[r2SCAN+rVV10] Si27C18O45H54 supercell representing low-k OSG (SiCOH) with 2 terminal methyls per 3 Si, reaction Si-O + CH3OH → Si-OCH3 + H-O of one molecule with one Si-O bond, at one 1.62 Å bond picked as typical, with the attacked Si bonded to 4 O, and the leaving O to 2 Si at an angle of 145° to the bond, in the product (remark: the glass is a bond-switching model): Bader charge on Si at the site of attack = 3.26 e, Bader charge on the leaving O atom = -1.50 e, net Bader charge on the reacting molecule's O = -1.40 e, q_Bader(transferred H) = 0.67 e
[r2SCAN+rVV10] amorphous-phase SiO2, reaction Si-O + H2 → Si-H + H-O of one molecule with one Si-O bond, at one 1.62 Å bond picked as typical, with the attacked Si bonded to 4 O, and the leaving O to 2 Si at an angle of 139° to the bond, with the molecule beside it, before it reacts (remark: a learned potential made the glass): Bader charge on Si at the site of attack = 3.26 e, Bader charge on the leaving O atom = -1.64 e, net Bader charge on the reacting molecule's attacking H = 0.02 e, q_Bader(transferred H) = -0.02 e